Sc4Te4Se (I4/m), (130) surface | r2SCAN meta-GGA | E_vac − E_F: 3.72 eV
Co2GaGe2 (P-3m1, trigonal), (10-10) facet, non-spin-polarized | r2SCAN meta-GGA | E_vac − E_F: 4.57 eV
Ag2AlGaO4 (P2/c, monoclinic) | r2SCAN meta-GGA | E_f: -1.80 eV atom⁻¹
CaIn2Pd (Cmcm, orthorhombic) | r2SCAN meta-GGA | bulk modulus B_0: 67 GPa
Al5FeHf (P4/mmm, tetragonal) | r2SCAN meta-GGA | average vacancy-set energy: 1.15 eV
Ca6MnO8 (Fm-3m, cubic) | r2SCAN meta-GGA | E_f: -3.01 eV atom⁻¹
As3SSc4 (Cmmm, orthorhombic), (201) facet | r²SCAN+rVV10 | E_vac − E_F: 3.72 eV
wolframite-type MgWO4 (P2/c) | an optimally tuned hybrid (PBE-based) | tuned short-range exact-exchange admixture: 23.5 % | spread Ω of the Wannier function used in the optimal tuning: 1.08 Å²
Ca7Sc16Se32Sn (C2/m, monoclinic) | HSEsol | volumetric mass density: 4.36 g/cc | formation energy with respect to competing phases: 14 meV per atom
CaCu3Ga2O12Sb2 (Pn-3, cubic) | r2SCAN meta-GGA | net magnetic moment μ: 0.15 μB per atom
BiAsTeSe2 (R3m) | QSGW | minimum vertical gap E_g,dir in qsGW: 0.57 eV
matlockite (PbClF) (P4/nmm) | r²SCAN+rVV10 | E_f: -2.09 eV atom⁻¹ [lab value: formation enthalpy = -534.7 kJ/mol (298 K)]